First-principles data

reduced-density amorphous InGaZnO4 (ρ = 5.53 g cm⁻³), Zn atom (bonded to 4 O at 1.89 to 1.99 Å), quenched, defect-free, sample ID 6 by r²SCAN with semicore states (remark: such values missed their lab check; a learned potential made the glass) -> C_Q(⁶⁷Zn) 31.1 MHz